Calculated properties

crystal & method & remark & Allen–Feldman κ at 600 K [W/(m K)] \\
\hline
amorphous ZnSnO3 & r2SCAN+rVV10 & a learned potential made the glass; this method failed its lab check; its conductivities tend to be low & 0.947 \\